First-principles data

- TiVFe2 (P4/mmm): MACE-MPA-0 (machine-learned potential) E_f -0.27 eV atom⁻¹
- LaYTi₂O₆ (#123): MACE-MPA-0 (machine-learned potential) E_f -3.24 eV atom⁻¹
- Ag2Mn2Ge2O7 (Ama2): PBE+U E_f -1.65 eV atom⁻¹
- ScPb2TaO6 (Amm2): DFT-PBE (remark: doubtful: it includes the strain energy of another functional's geometry) E_f -2.39 eV atom⁻¹